Simulation summary

## ferroelectric Pca2_1 Hf0.5Zr0.5O2(001) film sandwiched between Mo(110) electrodes under short-circuit conditions, abrupt-interface single-domain slab with 8 cation planes, ordered cation arrangement, film lattice imposed in plane on bcc Mo, zero of polarization at cubic fluorite, 1/6 O inserted at the top interface per topmost cation, P toward the top electrode
r²SCAN+rVV10 results
remark: not checked against measurements
electric field across the film thickness (negative when opposing the polarisation): 0.2 MV/cm

## a shorted capacitor of polar (Pca21) Hf0.5Zr0.5O2 (001) between N-ended MoN(0001) electrodes, 8 cation planes thick, ordered alloy, NiAs-type MoN strained to fit the film, abrupt single-domain model, polarization counted from cubic fluorite
PBEsol on r²SCAN+rVV10 geometries results
remark: not checked against measurements; the electrode is strained by up to 8.1%; an electrode reconstructed
electric field across the film thickness (negative when opposing the polarisation): 3.9 MV/cm

## ferroelectric Pca2_1 Hf0.5Zr0.5O2(001) film sandwiched between W(110) electrodes under short-circuit conditions, 8 cation layers thick, ordered alloy under +1% biaxial strain, bcc W strained to match the film, abrupt interfaces, single domain, polarization relative to cubic fluorite
r²SCAN+rVV10 results
remark: not checked against measurements
electric field across the film thickness (negative when opposing the polarisation): 3.1 MV/cm